Simulation summary

At the r2SCAN-D4/SMD//B3LYP-D4 level, the reaction of the NH2O⁻ ion with Si(GeH3)3-H (a cluster model of SiGe) in water that breaks the Si-H bond (3 further explicit waters, etchant at 1 mol/L, associative path) (remark: this method missed its lab check) shows a ΔG_RC relative to isolated reactants (T = 25 °C) of 28.1 kJ/mol, a free energy of the adduct intermediate relative to the isolated reactants at 25 °C of 7.0 kJ/mol, a Gibbs energy change from the separated reactants to transition state 2 (Si–H bond scission accompanied by hydrogen transfer) at 25 °C of 67.4 kJ/mol and a product-complex free energy at 25 °C, referenced to the free reactants of -40.1 kJ/mol.
At the ωB97M-V/C-PCM//B3LYP-D4 level, the aqueous oxidation of the Si-H bond of Si(OH)-H on an edge of a ten-atom cage cut from silicon and capped with H, as on a (100) face (a cluster model of silicon) by H2O2 with F⁻ (3 further explicit waters, etchant at 1 mol/L, its parts already together, multistep oxidation) (remark: this method missed its lab check) shows a ΔG_RC relative to isolated reactants (T = 25 °C) of 13.2 kJ/mol, a free energy of TS1 (Si–O formation with H transfer) relative to the isolated reactants at 25 °C of 47.3 kJ/mol, a free energy of the adduct intermediate relative to the isolated reactants at 25 °C of 38.9 kJ/mol, a Gibbs free energy of TS2 (H–O formation, Si–H and O–O cleavage, H transfer) relative to the separated reactants at 25 °C of 86.6 kJ/mol and a product-complex free energy at 25 °C, referenced to the free reactants of -427.4 kJ/mol.
At the LC-ωPBE-D3(BJ)/SMD//B3LYP-D4 level, aqueous Nb-O scission with the HF/H3O⁺ pair as the etchant (NbO(OH)2-ONbO(OH)2 cluster for Nb2O5) (3 further explicit waters, etchant at 1 mol/L, its parts already together, a path on which the metal first binds the new group) (remark: this method missed its lab check; a structure keeps a stray imaginary mode; includes the metal's uptake of water; the metal may hold too few waters; forms with a further bridge, which can be much lower, were left out) shows a ΔG_RC relative to isolated reactants (T = 25 °C) of -45.3 kJ/mol.
According to ωB97M-V/C-PCM//B3LYP-D4, the cleavage of the Zn–O bond in the Zn(OH)(H2O)2–OGa(OH)2(H2O) cluster (a model of In, Ga, Zn or Sn oxide, e.g. IGZO or ITO) by aqueous HF2⁻ (3 further explicit waters, etchant at 1 mol/L, a path on which the metal first binds the new group) (remark: this method missed its lab check; includes the metal's uptake of water; the metal may hold too few waters; forms with a further bridge, which can be much lower, were left out) has a ΔG_RC relative to isolated reactants (T = 25 °C) of -36.2 kJ/mol, a ΔG of TS1 for Zn-F bond formation at 25 °C with respect to the separate reactants of -12.8 kJ/mol, a Gibbs free energy of the first intermediate (bond intact, new non-water ligand on the metal) relative to the separated reactants at 25 °C of -34.3 kJ/mol, a G_rel(TS2) at 25 °C (Zn–F bond making, isolated reactants = 0) of -20.3 kJ/mol and a Gibbs free energy of the second intermediate (bond intact, new non-water ligand on the metal) relative to the separated reactants at 25 °C of -42.4 kJ/mol.
At the r2SCAN-D4/SMD//B3LYP-D4 level, the aqueous-phase hydrolysis of the Si-Ge linkage by H3O⁺ in the SiH3-GeH3 cluster representing SiGe (3 further explicit waters, etchant at 1 mol/L, direct path with no adduct) (remark: this method missed its lab check; probably too high, as the hydronium must stay beside the bond) shows a ΔG_RC relative to isolated reactants (T = 25 °C) of 33.5 kJ/mol, a ΔG‡ relative to separated reactants (Si–O forming, Si–Ge breaking, 2 H transfers, 25 °C) of 148.9 kJ/mol and a product-complex free energy at 25 °C, referenced to the free reactants of -11.9 kJ/mol.
According to PBE0-D3(BJ)/SMD//B3LYP-D4, the aqueous cleavage of the Ga-N bond of Ga(OH)F(H2O)-NHGa(OH)2(H2O) (a cluster model of GaN) by acid hydrolysis with H3O⁺ (3 further explicit waters, etchant at 1 mol/L, hydrolysis) (remark: this method missed its lab check; includes the metal's uptake of water; the metal may hold too few waters; forms with a further bridge, which can be much lower, were left out) has a ΔG_RC relative to isolated reactants (T = 25 °C) of -13.5 kJ/mol, a TS Gibbs energy relative to the separated reactants at 25 °C (Ga-N breaks, H transfers) of 47.4 kJ/mol and a product-complex free energy at 25 °C, referenced to the free reactants of -30.3 kJ/mol.
According to r2SCAN-D4/SMD//B3LYP-D4, the aqueous oxidation of the Ge-H bond of GeH2(GeH3)-H (a cluster model of germanium) by H2O2 with F⁻ (3 further explicit waters, etchant at 1 mol/L, its parts already together, one-step oxidation) (remark: this method missed its lab check) has a ΔG_RC relative to isolated reactants (T = 25 °C) of 24.6 kJ/mol, a TS free energy vs. isolated reactants (Ge-O and H-O made, Ge-H and O-O broken, with H transfer) at 25 °C of 96.9 kJ/mol and a product-complex free energy at 25 °C, referenced to the free reactants of -336.2 kJ/mol.
At the ωB97M-V/SMD//B3LYP-D4 level, the wet-etch step in which aqueous H2O2 breaks the Hf-O bond of the HfO2 cluster model HfF3-OHf(OH)3 while keeping its own O-O bond (3 further explicit waters, etchant at 1 mol/L, a path on which the metal first binds the new group) (remark: this method missed its lab check; includes the metal's uptake of water; the metal may hold too few waters; forms with a further bridge, which can be much lower, were left out) shows a ΔG_RC relative to isolated reactants (T = 25 °C) of -104.4 kJ/mol, a ΔG of TS1 for Hf-O bond formation at 25 °C with respect to the separate reactants of -82.8 kJ/mol, a Gibbs free energy of the first intermediate (bond intact, new non-water ligand on the metal) relative to the separated reactants at 25 °C of -124.7 kJ/mol, a relative free energy of the second transition structure (H transfer) at 25 °C, with the sum of the isolated reactants set to zero of -123.6 kJ/mol, a Gibbs free energy of the second intermediate (bond intact, new non-water ligand on the metal) relative to the separated reactants at 25 °C of -146.9 kJ/mol and a free-energy change from the separated reactants to the third intermediate at 25 °C (scissile bond intact, incoming non-water group coordinated to the metal) of -137.3 kJ/mol.
According to PBE0-D3(BJ)/SMD//B3LYP-D4, the aqueous cleavage of the Si-Ge bond of Si(OH)-Ge at a corner of a ten-atom cage cut from silicon and capped with H, as on a (111) face, with Si elsewhere (a cluster model of SiGe) by water (3 further explicit waters, in pure water, direct path with no adduct) (remark: this method missed its lab check) has a ΔG_RC relative to isolated reactants (T = 25 °C) of 7.7 kJ/mol, a G_rel of the intermediate after bond scission and attachment of a new group to the center (25 °C, reference: separated reactants) of 73.7 kJ/mol, a relative free energy of the second transition structure (H transfer) at 25 °C, with the sum of the isolated reactants set to zero of 77.0 kJ/mol and a product-complex free energy at 25 °C, referenced to the free reactants of -24.8 kJ/mol.
At the ωB97M-V/SMD//B3LYP-D4 level, the SiF3-NHSiF3 + H3O⁺ acid hydrolysis reaction in water (Si–N cleavage, silicon nitride cluster model) (3 further explicit waters, etchant at 1 mol/L, associative path) (remark: this method missed its lab check; probably too high, as the hydronium must stay beside the bond) shows a ΔG_RC relative to isolated reactants (T = 25 °C) of 31.7 kJ/mol, a ΔG of TS1 for Si-O bond formation at 25 °C with respect to the separate reactants of 40.6 kJ/mol, a free energy of intermediate 1 (adduct) at 25 °C with respect to the separated reactants of 32.8 kJ/mol, a G(INT2, adduct) − G(separated reactants) at 25 °C of 37.6 kJ/mol, a G(TS3, H transfer) − G(isolated reactants) at 25 °C of 49.6 kJ/mol and a Gibbs free energy of the third intermediate (adduct) relative to the separated reactants at 25 °C of 21.4 kJ/mol.
According to ωB97M-V/SMD//B3LYP-D4, water-induced Si–O bond scission in aqueous Si(OSiH3)F2-OSiH3 (a molecular model of SiO2) (4 further explicit waters, in pure water, associative path) (remark: this method missed its lab check) has a ΔG_RC relative to isolated reactants (T = 25 °C) of 26.6 kJ/mol, a ΔG of TS1 for Si-O bond formation at 25 °C with respect to the separate reactants of 42.3 kJ/mol, a free energy of intermediate 1 (adduct) at 25 °C with respect to the separated reactants of 30.0 kJ/mol, a relative free energy of the second transition structure (H transfer) at 25 °C, with the sum of the isolated reactants set to zero of 33.8 kJ/mol, a G(INT2, adduct) − G(separated reactants) at 25 °C of 27.6 kJ/mol and a Gibbs free energy of TS3 (2 H transfers) relative to the separated reactants at 25 °C of 45.2 kJ/mol.
According to r2SCAN-D4/SMD//B3LYP-D4, Sc–O bond cleavage by H3PO4 in the scandium silicate cluster model Sc(OH)2(H2O)-OSi(OH)3 in aqueous solution (3 further explicit waters, etchant at 1 mol/L, a path on which the metal first binds the new group) (remark: this method missed its lab check; includes the metal's uptake of water; the metal may hold too few waters; forms with a further bridge, which can be much lower, were left out) has a ΔG_RC relative to isolated reactants (T = 25 °C) of -92.3 kJ/mol, a ΔG of TS1 for Sc-O bond formation at 25 °C with respect to the separate reactants of -70.1 kJ/mol, a Gibbs free energy of the first intermediate (bond intact, new non-water ligand on the metal) relative to the separated reactants at 25 °C of -122.1 kJ/mol, a relative free energy of the second transition structure (H transfer) at 25 °C, with the sum of the isolated reactants set to zero of -88.7 kJ/mol, a Gibbs free energy of the second intermediate (bond intact, new non-water ligand on the metal) relative to the separated reactants at 25 °C of -89.0 kJ/mol and a free energy of the third transition state (Sc-O bond breaking) with respect to the isolated reactants at 25 °C of -76.1 kJ/mol.
At the r2SCAN-D4/SMD//B3LYP-D4 level, the reaction of the NH2O⁻ ion with Ge(SiH3)3-H (a cluster model of SiGe) in water that breaks the Ge-H bond (3 further explicit waters, etchant at 1 mol/L, associative path) (remark: this method missed its lab check) shows a ΔG_RC relative to isolated reactants (T = 25 °C) of 27.9 kJ/mol, a ΔG of TS1 for Ge-O bond formation at 25 °C with respect to the separate reactants of 90.3 kJ/mol, a free energy of the adduct intermediate relative to the isolated reactants at 25 °C of 79.8 kJ/mol, a Gibbs energy change from the separated reactants to transition state 2 (Ge–H bond scission accompanied by hydrogen transfer) at 25 °C of 115.8 kJ/mol and a product-complex free energy at 25 °C, referenced to the free reactants of 40.9 kJ/mol.
According to r2SCAN-D4/SMD//B3LYP-D4, Si-F hydrolysis of Si(SiH3)3-F by H2O (halogen-etched Si cluster model, aqueous) (no further explicit waters, etchant at 1 mol/L, direct path with no adduct) (remark: this method missed its lab check) has a ΔG_RC relative to isolated reactants (T = 25 °C) of 15.6 kJ/mol, a relative free energy of the TS (Si-O formation, Si-F cleavage and H transfer, separated reactants = 0, 25 °C) of 126.6 kJ/mol and a product-complex free energy at 25 °C, referenced to the free reactants of 33.6 kJ/mol.
According to PBE0-D3(BJ)/SMD//B3LYP-D4, the aqueous cleavage of the Ta-O bond of TaO(OH)2-OTaO(OH)2 (a cluster model of Ta2O5) by HF (1 further explicit water, etchant at 1 mol/L, a path on which the metal first binds the new group) (remark: this method missed its lab check; includes the metal's uptake of water; the metal may hold too few waters; forms with a further bridge, which can be much lower, were left out) has a ΔG_RC relative to isolated reactants (T = 25 °C) of -9.4 kJ/mol, a free energy of TS1 (Ta–F formation with H transfer) relative to the isolated reactants at 25 °C of 6.9 kJ/mol, a ΔG of the intermediate vs. separated reactants (bond intact, new ligand other than H2O on the metal, 25 °C) of -58.6 kJ/mol, a G_rel(TS2) at 25 °C (Ta–O bond rupture, isolated reactants = 0) of -5.8 kJ/mol and a product-complex free energy at 25 °C, referenced to the free reactants of -13.6 kJ/mol.
According to PBE0-D3(BJ)/SMD//B3LYP-D4, the reaction of the HF2⁻ anion with Si(OH)2F–OSi(OH)3 (model compound for SiO2) that cleaves the Si–O linkage in water (no further explicit waters, etchant at 1 mol/L, associative path) (remark: this method missed its lab check; with so few waters the separated reactants lie too high, so the etchant seems too reactive) has a ΔG_RC relative to isolated reactants (T = 25 °C) of -17.4 kJ/mol, a ΔG of TS1 for Si-F bond formation at 25 °C with respect to the separate reactants of 8.7 kJ/mol, a free energy of the adduct intermediate relative to the isolated reactants at 25 °C of -8.9 kJ/mol, a relative Gibbs energy of TS2 (Si-O cleavage and H transfer, 25 °C, separated reactants = 0) of 25.2 kJ/mol and a product-complex free energy at 25 °C, referenced to the free reactants of -28.0 kJ/mol.
At the ωB97M-V/SMD//B3LYP-D4 level, Ga–O bond cleavage in GaF2(H2O)-OGa(OH)2(H2O) (a cluster model of Ga2O3) by HF in aqueous solution (3 further explicit waters, etchant at 1 mol/L, a path on which the metal first binds the new group) (remark: this method missed its lab check; includes the metal's uptake of water; the metal may hold too few waters; forms with a further bridge, which can be much lower, were left out) shows a ΔG_RC relative to isolated reactants (T = 25 °C) of -33.1 kJ/mol, a free energy of TS1 (Ga–F formation with H transfer) relative to the isolated reactants at 25 °C of -9.7 kJ/mol, a ΔG of the intermediate vs. separated reactants (bond intact, new ligand other than H2O on the metal, 25 °C) of -50.6 kJ/mol and a product-complex free energy at 25 °C, referenced to the free reactants of -30.6 kJ/mol.
According to LC-ωPBE-D3(BJ)/SMD//B3LYP-D4, the reaction of the OH⁻ anion with Si(GeH3)(SiH3)(OH)–GeH3 (model compound for SiGe) that cleaves the Si–Ge linkage in water (3 further explicit waters, etchant at 1 mol/L, associative path) (remark: this method missed its lab check) has a ΔG_RC relative to isolated reactants (T = 25 °C) of -11.3 kJ/mol, a ΔG of TS1 for Si-O bond formation at 25 °C with respect to the separate reactants of 52.0 kJ/mol, a free energy of intermediate 1 (adduct) at 25 °C with respect to the separated reactants of 21.0 kJ/mol, a ΔG(IM2) relative to isolated reactants (bond cleaved, new group on central atom, T = 25 °C) of 5.7 kJ/mol, a G(TS3, H transfer) − G(isolated reactants) at 25 °C of 13.7 kJ/mol and a product-complex free energy at 25 °C, referenced to the free reactants of -68.8 kJ/mol.
According to ωB97M-V/SMD//B3LYP-D4, Si-Si bond oxidation by Cl2 in water (silicon cluster model Si(SiH3)(OH)2-SiH3) (3 further explicit waters, etchant at 1 mol/L, one-step oxidation) (remark: this method missed its lab check) has a ΔG_RC relative to isolated reactants (T = 25 °C) of 14.4 kJ/mol, a ΔG_TS relative to separated reactants, 2 Si-Cl bond formations, Si-Si scission and Cl-Cl scission, 25 °C of 68.9 kJ/mol and a product-complex free energy at 25 °C, referenced to the free reactants of -408.7 kJ/mol.
According to DLPNO-CCSD(T)/CBS//B3LYP-D4 plus ωB97M-V/SMD solvation, the aqueous cleavage of the Si-H bond of Si(SiH3)(OH)2-H (a cluster model of silicon) by acid hydrolysis with H3O⁺ (3 further explicit waters, etchant at 1 mol/L, direct path with no adduct) (remark: this method missed its lab check; probably too high, as the hydronium must stay beside the bond) has a ΔG_RC relative to isolated reactants (T = 25 °C) of 32.7 kJ/mol, a ΔG_TS relative to the free reactants at 25 °C (Si–O formed, Si–H broken, 2 H transferred) of 122.0 kJ/mol and a product-complex free energy at 25 °C, referenced to the free reactants of -43.7 kJ/mol.
At the ωB97M-V/SMD//B3LYP-D4 level, the aqueous cleavage of the Ge-N bond of Ge(OH)3-NHGeH3 (a cluster model of germanium oxynitride) by H2O2 (keeping its O-O bond) (3 further explicit waters, etchant at 1 mol/L, associative path) (remark: this method missed its lab check) shows a ΔG_RC relative to isolated reactants (T = 25 °C) of 19.1 kJ/mol, a ΔG_TS1 vs. isolated reactants (Ge–O bond making plus 2 H transfers, T = 25 °C) of 50.4 kJ/mol, a free energy of intermediate 1 (adduct) at 25 °C with respect to the separated reactants of -3.8 kJ/mol, a TS2 free energy at 25 °C referenced to infinitely separated reactants (Ge-O bond forming, 3 H transfers) of 49.5 kJ/mol, a G(INT2, adduct) − G(separated reactants) at 25 °C of 19.0 kJ/mol and a free energy of the third transition state (Ge-O bond breaking) with respect to the isolated reactants at 25 °C of 26.7 kJ/mol.
According to ωB97M-V/SMD//B3LYP-D4, the aqueous oxidation of the Si-Si bond of SiH-Si at a corner of a ten-atom cage cut from silicon and capped with H, as on a (111) face (a cluster model of silicon) by H2O2 with NH3 (3 further explicit waters, etchant at 1 mol/L, its parts already together, multistep oxidation) (remark: this method missed its lab check) has a ΔG_RC relative to isolated reactants (T = 25 °C) of 28.5 kJ/mol, a ΔG of TS1 for Si-O bond formation at 25 °C with respect to the separate reactants of 62.8 kJ/mol, a free energy ΔG_int at 25 °C of the reaction intermediate prior to bond scission relative to the free reactants of 45.9 kJ/mol, a Gibbs energy at 25 °C of the 2nd TS (forming bond Si–O, breaking bonds Si–Si and O–O) minus that of the separated reactants of 74.8 kJ/mol and a product-complex free energy at 25 °C, referenced to the free reactants of -428.2 kJ/mol.
At the PBE0-D3(BJ)/SMD//B3LYP-D4 level, Sn–O bond cleavage by HCl in the tin silicate cluster model SnF3-OSi(OH)3 in aqueous solution (3 further explicit waters, etchant at 1 mol/L, its parts already together, a path on which the metal first binds the new group) (remark: this method missed its lab check; includes the metal's uptake of water; the metal may hold too few waters; forms with a further bridge, which can be much lower, were left out) shows a ΔG_RC relative to isolated reactants (T = 25 °C) of -92.7 kJ/mol, a ΔG of TS1 for Sn-Cl bond formation at 25 °C with respect to the separate reactants of -47.1 kJ/mol, a Gibbs free energy of the first intermediate (bond intact, new non-water ligand on the metal) relative to the separated reactants at 25 °C of -127.2 kJ/mol, a relative free energy of the second transition structure (H transfer) at 25 °C, with the sum of the isolated reactants set to zero of -124.0 kJ/mol, a Gibbs free energy of the second intermediate (bond intact, new non-water ligand on the metal) relative to the separated reactants at 25 °C of -124.9 kJ/mol and a free energy of the third transition state (Sn-O bond breaking) with respect to the isolated reactants at 25 °C of -73.3 kJ/mol.
At the ωB97M-V/SMD//B3LYP-D4 level, the reaction of the HF2⁻ anion with SiF3–OSi(OH)3 (model compound for SiO2) that cleaves the Si–O linkage in water (2 further explicit waters, etchant at 1 mol/L, associative path) (remark: this method missed its lab check) shows a ΔG_RC relative to isolated reactants (T = 25 °C) of -0.6 kJ/mol, a free energy of intermediate 1 (adduct) at 25 °C with respect to the separated reactants of -31.7 kJ/mol, a Gibbs free energy of TS2 (Si–F bond formation with H transfer) relative to the separated reactants at 25 °C of -6.0 kJ/mol, a G(INT2, adduct) − G(separated reactants) at 25 °C of -26.9 kJ/mol, a Gibbs free energy of the third intermediate (adduct) relative to the separated reactants at 25 °C of -46.6 kJ/mol and a ΔG_TS4 relative to the sum of the isolated reactants (Si-O scission, T = 25 °C) of -28.9 kJ/mol.
At the ωB97M-V/C-PCM//B3LYP-D4 level, Si–O bond cleavage in Si(OH)3-OSi(OH)3 (a cluster model of SiO2) by HF in aqueous solution (3 further explicit waters, etchant at 1 mol/L, associative path) (remark: this method missed its lab check) shows a ΔG_RC relative to isolated reactants (T = 25 °C) of 9.3 kJ/mol.
According to ωB97M-V/SMD//B3LYP-D4, aqueous Si-O scission with the H3PO4/H3O⁺ pair as the etchant (SiF3-OSi(OH)3 cluster for SiO2) (3 further explicit waters, etchant at 1 mol/L, its parts already together, associative path) (remark: this method missed its lab check) has a ΔG_RC relative to isolated reactants (T = 25 °C) of 29.7 kJ/mol, a free energy of intermediate 1 (adduct) at 25 °C with respect to the separated reactants of 26.3 kJ/mol, a G_rel(TS2) at 25 °C (Si–O bond making, isolated reactants = 0) of 43.9 kJ/mol, a Gibbs free energy of the third intermediate (adduct) relative to the separated reactants at 25 °C of 48.8 kJ/mol and a ΔG_TS4 relative to the sum of the isolated reactants (Si-O scission, T = 25 °C) of 58.5 kJ/mol.
At the PBE0-D3(BJ)/SMD//B3LYP-D4 level, the aqueous cleavage of the Si-O bond of Si(CH3)2(OH)-OSiH3 (a cluster model of a low-k organosilicate) by HF2⁻ with NH4⁺ (3 further explicit waters, etchant at 1 mol/L, its parts already together, associative path) (remark: this method missed its lab check) shows a ΔG_RC relative to isolated reactants (T = 25 °C) of 17.6 kJ/mol, a ΔG of TS1 for Si-F bond formation at 25 °C with respect to the separate reactants of 75.2 kJ/mol, a free energy of the adduct intermediate relative to the isolated reactants at 25 °C of 67.9 kJ/mol and a product-complex free energy at 25 °C, referenced to the free reactants of 20.1 kJ/mol.
According to r2SCAN-D4/SMD//B3LYP-D4, the aqueous cleavage of the Si-N bond of Si(SiH3)2(NH2)-NHSiH3 (a cluster model of silicon-rich nitride) by water (helped by H3PO4) (3 further explicit waters, etchant at 1 mol/L, associative path) (remark: this method missed its lab check) has a ΔG_RC relative to isolated reactants (T = 25 °C) of -2.7 kJ/mol, a free energy of intermediate 1 (adduct) at 25 °C with respect to the separated reactants of -9.5 kJ/mol, a relative free energy of the second transition structure (H transfer) at 25 °C, with the sum of the isolated reactants set to zero of -4.2 kJ/mol, a G(INT2, adduct) − G(separated reactants) at 25 °C of -26.6 kJ/mol, a Gibbs free energy of TS3 (Si-O bond formation) relative to the separated reactants at 25 °C of 9.6 kJ/mol and a Gibbs free energy of the third intermediate (adduct) relative to the separated reactants at 25 °C of 1.4 kJ/mol.
At the ωB97M-V/SMD//B3LYP-D4 level, the wet-etch step in which acid hydrolysis with H3O⁺(aq) breaks the B-O bond of B(OH)2-OSi(OH)3 (model cluster for borosilicate glass) (6 further explicit waters, etchant at 1 mol/L, associative path) (remark: this method missed its lab check; probably too high, as the hydronium must stay beside the bond) shows a ΔG_RC relative to isolated reactants (T = 25 °C) of 12.0 kJ/mol, a ΔG of TS1 for B-O bond formation at 25 °C with respect to the separate reactants of 48.1 kJ/mol, a free energy of intermediate 1 (adduct) at 25 °C with respect to the separated reactants of 38.7 kJ/mol, a G(INT2, adduct) − G(separated reactants) at 25 °C of 53.0 kJ/mol and a product-complex free energy at 25 °C, referenced to the free reactants of 24.1 kJ/mol.
At the r2SCAN-D4/SMD//B3LYP-D4 level, the reaction in water in which H2O2, acting with HCl, oxidizes the Si–Ge bond of SiH(OH)2-GeH3 (a molecular model of SiGe) (3 further explicit waters, etchant at 1 mol/L, its parts already together, multistep oxidation) (remark: this method missed its lab check) shows a ΔG_RC relative to isolated reactants (T = 25 °C) of 12.2 kJ/mol, a free energy of TS1 (Si–O formation with H transfer) relative to the isolated reactants at 25 °C of 43.2 kJ/mol, a free energy of intermediate 1 (adduct) at 25 °C with respect to the separated reactants of 46.4 kJ/mol, a relative free energy of the second transition structure (H transfer) at 25 °C, with the sum of the isolated reactants set to zero of 43.6 kJ/mol, a G(INT2, adduct) − G(separated reactants) at 25 °C of 44.2 kJ/mol and a Gibbs energy of the third transition state relative to the separated reactants (Ge-O forming, Si-Ge breaking, O-O breaking and H transfer, 25 °C) of 43.9 kJ/mol.
At the ωB97M-V/SMD//B3LYP-D4 level, aqueous Ge-Si scission with F⁻ as the etching species (GeH2(SiH3)-SiH3 cluster for SiGe) (2 further explicit waters, etchant at 1 mol/L, direct path with no adduct) (remark: this method missed its lab check) shows a ΔG_RC relative to isolated reactants (T = 25 °C) of 35.0 kJ/mol, a Gibbs energy of the first transition state relative to the separated reactants (Ge-F forms, Ge-O forms and Ge-Si breaks, 25 °C) of 152.9 kJ/mol, a G_rel of the intermediate after bond scission and attachment of a new group to the center (25 °C, reference: separated reactants) of 145.7 kJ/mol, a relative free energy of the second transition structure (H transfer) at 25 °C, with the sum of the isolated reactants set to zero of 152.4 kJ/mol and a product-complex free energy at 25 °C, referenced to the free reactants of 38.3 kJ/mol.
According to r2SCAN-D4/SMD//B3LYP-D4, the scission of the Si-N bond of Si(OH)F2-NHSiH3 (a Si3N4 model cluster) by H2F3⁻ in aqueous solution (3 further explicit waters, etchant at 1 mol/L, associative path) (remark: this method missed its lab check) has a ΔG_RC relative to isolated reactants (T = 25 °C) of 3.7 kJ/mol, a ΔG of TS1 for Si-F bond formation at 25 °C with respect to the separate reactants of 17.7 kJ/mol, a free energy of intermediate 1 (adduct) at 25 °C with respect to the separated reactants of -9.9 kJ/mol, a G(TS2, 2 H transfers) − G(separated reactants) at 25 °C of -3.3 kJ/mol, a G(INT2, adduct) − G(separated reactants) at 25 °C of -24.5 kJ/mol and a product-complex free energy at 25 °C, referenced to the free reactants of -61.6 kJ/mol.